Simulation summary

| Formula | Case | Theory | Remark | Common logarithm of the net per-site reaction rate in s⁻¹ at 150 °C, competition from other reactions ignored | Common logarithm of the net per-site reaction rate in s⁻¹ at 250 °C, competition from other reactions ignored | Common logarithm of the net per-site reaction rate in s⁻¹ at 350 °C, competition from other reactions ignored |
|---|---|---|---|---|---|---|
| bare Ru(0001) | reaction [C4H9S]* + Ru(acac)3 → acac* + [C4H9S]Ru(acac)2 (Ru(acac)3 = tris(acetylacetonato)ruthenium) at a full inhibitor layer of butanethiol (bound by BuSH → C4H9S* + ½ H2; 5.7 per nm²), 1.57 nm² cell, gas at 10 Pa | transition-state theory on r2SCAN+rVV10 | not checked against measurements; a surface atom is drawn up, over an unknown barrier; an inhibitor lifts off the surface, over an unknown barrier; from a constrained structure, not a true saddle; includes a rearrangement of the surface; its electronic state is in doubt; the final products' energy is unknown; the top may be a constrained point on the way into the layer; with estimated vibrations | -86.4 | -71.3 | -61.0 |